bare Si(100), with buckled dimers (p(2×2)), Si atom (bonded to 2 Cl, and to 2 Si of the surface) of intact adsorbed SiCl2, coverage 0.85 per nm² / r2SCAN+rVV10 (remark: at best metastable, as a reacted form is lower) / length of the Si–Cl bond 2.05 Å / shortest bond length Si-Si (to the surface) 2.31 Å / longest bond length Si-Si (to the surface) 2.32 Å / Δz above the uppermost heavy atom of the adsorbate-free surface 1.6 Å
0.25 ML O(fcc)/Ir(111)-(2×2), Si atom (in ClSi; bonded to Cl, and to O and 2 Ir of the surface) of reacted SiH3Cl (split into ClSi (on Ir and O), 2 × H (on Ir) and OH (with O from the slab, with no bond to the surface)), coverage 0.98 per nm² / r2SCAN+rVV10 (remark: other products may be lower) / length of the Si–Cl bond 2.04 Å / bond length between adsorbate Si and surface O 1.63 Å / min. Si-Ir bond length (to surface) 2.34 Å / distance from Si to the farthest surface Ir atom bonded to it 2.35 Å / Δz above the uppermost heavy atom of the adsorbate-free surface 0.8 Å
Si$_{3}$N$_{4}$(0001) (β phase, NH$_{2}$: 6.0 nm⁻², NH: 6.0 nm⁻²), Si atom (in Cl3Si; bonded to 3 Cl, and to N of the surface) of the adsorbed product of the step N-H* + SiCl4 → N-SiCl3* + HCl, coverage 0.67 per nm² / r2SCAN+rVV10 (remark: the product may have lower forms) / length of the Si–Cl bond 2.05 Å / bond length between adsorbate Si and surface N 1.66 Å / Δz above the uppermost heavy atom of the adsorbate-free surface 1.6 Å